compound	case	functional	remark	result
amorphous Si3N4 with 4.3 NH2 and 4.3 NH per nm²	reaction NH2* + OctPO3H2 → C8H18O3P* + NH3 (OctPO3H2 = octylphosphonic acid), 2.33 nm² cell, gas at 10 Pa	transition-state theory on rev-vdW-DF2//r²SCAN+rVV10	this method missed its lab check on sticking probabilities; its edge-sharing tetrahedra may be unusually reactive; one patch of a glass that a learned potential made; other bonds change too; the slab has a lower form; with estimated vibrations	log10 of the reverse rate constant in s⁻¹ (250 °C) 5.0
CoAl(110) slab with Al/Co termination and a CHC adsorbate layer	cell cross-section 0.91 nm^2	rev-vdW-DF2	lies above a mixture of thinner and denser layers in rev-vdW-DF2	work function (2.2 per nm²) 4.78 eV; mean Bader charge per adsorbate (2.2 per nm²) -1.48 e; work function (3.3 per nm²) 4.71 eV; mean Bader charge per adsorbate (3.3 per nm²) -1.48 e